Crystal & System & Theory & Remark & Total energy difference with respect to the wurtzite phase [meV per formula unit] \\
\hline
Zn-Si co-doped h-BN-like GaN (8.33% Zn, 8.33% Si of cation sites), constrained to be planar & stress-free, one quasi-random Ga40Zn4Si4N48 cell & LDA & not checked against measurements & 449.9 \\
rock salt-type AlN:Zn,Zr (8.33% Zn, 8.33% Zr, relative to all cations) & stress-free, one quasi-random Al40Zn4Zr4N48 cell & r2SCAN & the same calculation in r2SCAN+rVV10 missed its lab check & 339.1 \\
NaCl-type Ga₀.₇₅Sc₀.₂₅N with B substituting 8.33% of the cations & stress-free, one quasi-random Ga32Sc12B4N48 cell & r2SCAN+rVV10 & this method missed its lab check & 428.5 \\
zinc-blende AlN co-doped with 2.08% Zn on the cation sublattice and 2.08% O on the anion sublattice & stress-free, one quasi-random Al47ZnN47O cell & LDA & not checked against measurements & 43.3 \\
rock salt GaN with Ca on 4.17% of the cation sites and Ti on 4.17% of the cation sites & stress-free, one quasi-random Ga44Ca2Ti2N48 cell & PBEsol & the same calculation in r2SCAN+rVV10 missed its lab check & 721.3 \\
zinc-blende-type AlN alloyed with Ca and Ti at cation fractions of 25% and 25%, respectively & stress-free, one quasi-random Al24Ca12Ti12N48 cell & HSE06 on r2SCAN+rVV10 geometries & not checked against measurements & 157.4 \\
rock salt AlN with Mg on 8.33% of the cation sites and Zr on 8.33% of the cation sites & stress-free, one quasi-random Al40Mg4Zr4N48 cell & r2SCAN+rVV10 & this method missed its lab check & 224.8 \\
zinc-blende-type GaN alloyed with Zn and Hf at cation fractions of 16.7% and 16.7%, respectively & stress-free, one quasi-random Ga32Zn8Hf8N48 cell & LDA & not checked against measurements & 5.8 \\
Y-doped layered hexagonal GaN (8.33% of cation sites, layers held flat) & stress-free, one quasi-random Ga44Y4N48 cell & r2SCAN+rVV10 & not checked against measurements & 415.8 \\
rock salt Al0.75Sc0.25N with Ti on 18.8% of the cation sites and compensating vacancies on 6.25% of the cation sites & stress-free, one quasi-random Al24Sc12Ti9N48 cell & r2SCAN+rVV10 & this method missed its lab check & -25.6 \\
layered hexagonal (held flat) AlN with Mg on 16.7% of the cation sites and Si on 16.7% of the cation sites & stress-free, one quasi-random Al32Mg8Si8N48 cell & PBEsol & not checked against measurements & 203.9 \\
rock salt Al0.67Sc0.33N with Be on 6.25% of the cation sites and compensating vacancies on 2.08% of the N sites & stress-free, one quasi-random Al29Sc16Be3N47 cell & LDA & the same calculation in r2SCAN+rVV10 missed its lab check & 15.4 \\